Calculated properties

[AM05] Cu-Al compound Cu2Al5, thin (101)-oriented layer, around 8 angstroms thick, outermost copper swapped out for cobalt: WF = 4.0 eV
[PET-MAD-S 1.6 (machine-learned potential)] SrSn2As2 (R-3m): ΔEf = -0.6 eV per atom
[PBEsol] RuFeIrSi (ruthenium iron iridium silicide) (F-43m): C12 = 212.2 GPa, C44 = 118.8 GPa, maximum local spin moment = 3.005 μ_B, isotropic Poisson ratio (VRH) = 0.326, longitudinal sound speed in the polycrystalline material = 5.818 km/s, aggregate shear-wave velocity VS = 2.955 km/s
[r2SCAN] CaMgV4O10 (calcium magnesium vanadium oxide) (Amm2) (remark: doubtful: the cell and its end members may not have kept one structure): ΔH_mix relative to MgV2O5 (Cmcm) and CaV2O5 (Cmcm) = 13.73 meV/atom
[PBEsol] Sn3Ge4 (tin germanide) (P-1), neutral vacant tin site (site 3 of 3), 28-atom host supercell: near-Fermi-level density of states (DOS, window half-width ≈ 0.4 eV) = 0.271 states/eV per atom
[r2SCAN] Hf-Ag-Pd-Cu compound Hf4Ag3PdCu4 (I4mm): near-Fermi-level density of states (DOS, window half-width ≈ 0.4 eV) = 0.431 states/eV per atom, G_Hill = 41.53 GPa, Young's modulus E in the Hill approximation = 113.7 GPa, maximum zone-centre phonon frequency ω_max of the modelled cell = 186.8 cm^-1, ΔH_mix relative to HfPdCu (P4/mmm) and HfAgCu (P4/mmm) = -7.137 meV/atom, isotropic Poisson ratio (VRH) = 0.369
[HSE06] Pd3Bi2S2 (palladium bismuth sulfide) (I213), neutral sulfur antisite on the palladium site, relative to the pure elements, supercell of 28 atoms (remark: doubtful: it includes the strain energy of another functional's geometry): formation enthalpy = 2.3 eV
[MACE-MPA-0 (machine-learned potential)] MgAu5As (magnesium gold arsenide) (P4/mmm), neutral vacant arsenic site, relative to the pure elements, supercell of 28 atoms: formation enthalpy = 0.2 eV
[r2SCAN] Rb2Hg4ScAlTe8 (P222): hole effective mass (harmonic mean over directions) = 1.215 m0, ΔH_mix relative to RbHg2ScTe4 (I222) and RbHg2AlTe4 (I222) = 2.327 meV/atom
[r2SCAN+SOC] AuCuSn2 (P-1): near-Fermi-level density of states (DOS, window half-width ≈ 0.4 eV) = 0.343 states/eV per atom
[r2SCAN] NaMoO2 (P-1), neutral Mo-on-Na antisite (site 2 of 2), 32-atom cell: average outward breathing displacement of the defect's nearest neighbours = -0.058 Å, maximum host-atom displacement = 0.274 Å
[HSE06] SrMg8Ir4 (I4/mmm), neutral Mg interstitial, 52-atom cell, from the pure elements (remark: doubtful: it includes the strain energy of another functional's geometry): formation enthalpy = 2.1 eV
[r2SCAN] KRhS2 (potassium rhodium sulfide) (C2/m): compression modulus = 72 GPa
[HSE06] MgSnPAs (I212121), substitutional calcium impurity at the magnesium site, 1/10 substitution: calculated max. energy gap near EF = 1.744 eV, calculated energy of the lowest unoccupied state relative to the highest occupied state = 1.744 eV
[r2SCAN] Y2CuTe (Cmcm): near-Fermi-level density of states (DOS, window half-width ≈ 0.2 eV) = 0.552 states/eV per atom
[DSH] AgNCO (P21/m), substitutional cobalt impurity at the silver site, 1/8 substitution: calculated max. energy gap near EF = 3.581 eV, calculated energy of the lowest unoccupied state relative to the highest occupied state = 3.581 eV, total spin magnetic moment of the cell = 2 μ_B, maximum local spin moment = 2.126 μ_B
[HSE06] Zr-Au compound Zr8Au (I4/mmm), (001)-oriented surface, 8.4 Å thick film: calculated VBM–CBM gap = 0.0 eV
[r2SCAN] VNiP (P-62m), As substituting for P (3-fold site), 1 in 9: substitution energy E_sub = 1.2 eV
[r2SCAN] SrLaAg2Ge2 (strontium lanthanum silver germanide) (P-3m1): ΔEf = -0.6 eV per atom
[MACE-MPA-0+D3(BJ) (machine-learned potential)] Sn3GeSSe7 (Cm), substitutional phosphorus impurity at the selenium site (site 6 of 7), 1/21 substitution: substitution energy E_sub = 1.5 eV
[MACE-MPA-0 (machine-learned potential)] La2CrNiO6 (R-3): maximum zone-centre phonon frequency ω_max of the modelled cell = 538.6 cm^-1, ΔH_mix relative to LaNiO3 (R-3c) and LaCrO3 (R-3c) = -21.70 meV/atom
[r2SCAN+rVV10] Be2H4BNO3F2 (R3), substitutional silicon impurity at the boron site, 1/4 substitution: total spin magnetic moment of the cell = 1 μ_B, maximum local spin moment = 0.132 μ_B
[PBEsol] PbTa2V2O11 (lead tantalum vanadium oxide) (R-3m): hole effective mass (harmonic mean over directions) = 1.837 m0, median energy of optical transitions = 5.800 eV
[HSE06] Cd4Hg4TeS7 (P1): ΔEf = -0.5 eV per atom
[r2SCAN] Pt4Au5 (I4/mmm), neutral Au vacancy (next to 6 Au and 6 Pt), 27-atom cell: average outward breathing displacement of the defect's nearest neighbours = -0.058 Å, maximum host-atom displacement = 0.152 Å
[r2SCAN] LaAl3Si (lanthanum aluminum silicide) (I4mm), neutral aluminum antisite on the silicon site, relative to the pure elements, supercell of 25 atoms: formation enthalpy = 0.1 eV
[r2SCAN] HfRh6Ge3P (P-6m2), substitutional arsenic impurity at the germanium site, 1/9 substitution: substitution energy E_sub = 0.1 eV
[HSE06] Sc4AsSb3 (Cmmm), Se substituting for As, 1 in 4 (remark: doubtful: it includes the strain energy of another functional's geometry): substitution energy E_sub = -0.7 eV
[rSCAN] Sc3AlN4 (Pmmn), Ti substituting for Sc (site 1 of 3), 16.7% Ti: calculated max. energy gap near EF = 0.417 eV, calculated energy of the lowest unoccupied state relative to the highest occupied state = 0.000 eV
[r2SCAN0] MgCoF5 (magnesium cobalt fluoride) (C2/c) (remark: not the ground state): calculated max. energy gap near EF = 5.476 eV, calculated energy of the lowest unoccupied state relative to the highest occupied state = 5.476 eV, maximum local spin moment = 3.360 μ_B
[HSE06] Rh-Ag-Cu-Al compound RhAgCu5Al (Pmm2): calculated VBM–CBM gap = 0.0 eV
[r2SCAN] W3Al8 (C2/m), (100) surface, 13.4 Å film: ⟨dNN⟩ = 2.631 Å, slab thickness d between the centres of the outermost atoms = 12.98 Å, minimum nearest-neighbour distance = 2.561 Å